{"formula": "BaC5LaTi2", "sg": "P4/mmm", "xc": "SevenNet-l3i5 (machine-learned potential)", "ΔEf [eV/atom]": 0.47}
{"formula": "ordered Sn0.6Si0.4", "sg": "R-3m", "case": "-2% (0001) biaxial strain", "xc": "r2SCAN", "electronic density of states near the Fermi level (within about 0.2 eV) [states/eV per atom]": 0.067, "strain energy per atom [meV per atom]": 9.781, "average in-plane stress (tensile positive) [GPa]": -2.736}
{"formula": "HfMg2N4Zr", "sg": "P2/m", "case": "+1% (001) biaxial strain", "xc": "rev-vdW-DF2", "reciprocal of the direction-averaged inverse hole effective mass [mₑ]": 0.499}
{"formula": "NiPdSi4Ti2", "sg": "Pm", "case": "-1.2% strain applied along the [010] axis", "xc": "HSE06", "average volume per atom [A^3/atom]": 13.5}
{"formula": "CaO6SeZr", "sg": "P312", "case": "-0.8% (11-20) biaxial strain", "xc": "HSE06", "relative change in the (11-20) interplanar spacing [%]": 0.576}
{"formula": "Nb6Mo5Co", "sg": "Immm", "xc": "PBEsol", "electronic density of states near the Fermi level (within about 0.4 eV) [states/eV per atom]": 0.682}
{"formula": "CSe2", "sg": "Pnma", "xc": "r²SCAN+D3(BJ)", "lowest q = 0 optical phonon frequency ν_opt (minus sign if imaginary) [cm-1]": 14.58}
{"formula": "Cu2GeMnS2Te2", "sg": "C2", "xc": "PBEsol", "electronic density of states near the Fermi level (within about 0.2 eV) [states/eV per atom]": 0.220, "spin polarisation near the Fermi level [%]": 19.05, "highest spin magnetic moment among all atomic sites [μB]": 3.965}